| compound | symmetry | case | functional | remark | result |
|---|---|---|---|---|---|
| VSi2 | P6222 | P trapped at a vacancy of Si, P next to 5 V and 9 Si | r2SCAN+rVV10 on rescaled r2SCAN geometries | not checked against measurements | ZPE-uncorrected E_bind(P_i–vacancy) with attraction taken as positive 6.48 eV; Eb(P–vacancy) for interstitial P (positive = bound, incl. r²SCAN ZPE) 6.50 eV |
| IrO2 | P42/mnm, no. 136 | P trapped at a vacancy of O, P with 3 Ir and 1 O neighbors | r2SCAN | not checked against measurements | ZPE-uncorrected E_bind(P_i–vacancy) with attraction taken as positive 2.57 eV; E_bind(P_i–vacancy) incl. ZPE (attraction positive) 2.60 eV |